We ran r2SCAN+rVV10 on C4H12Cl4S2Sn (No. 14) and found that its distance to the next valence band is 0.11 eV.
We ran r2SCAN+rVV10 on H2S (No. 142) and found that its distance to the next valence band is 0.00 eV.
We ran r2SCAN+rVV10 on C9H14N3O10S3Sm (P-1) and found that its distance to the next valence band is 0.05 eV.
When Bi3VO7 (No. 2) is calculated with r²SCAN, the distance to the next valence band is 0.18 eV.
When Ca3Hf3MoN8 (No. 166) is calculated with r²SCAN, the distance to the next valence band is 0.00 eV.
We ran r2SCAN+rVV10 on SrSe3 (No. 4) and found that its distance to the next valence band is 0.00 eV.
We ran r²SCAN on CuInS2 (No. 62) and found that its distance to the next valence band is 0.00 eV.
We ran r2SCAN+rVV10 on C14H15N3 (No. 2) and found that its distance to the next valence band is 0.10 eV.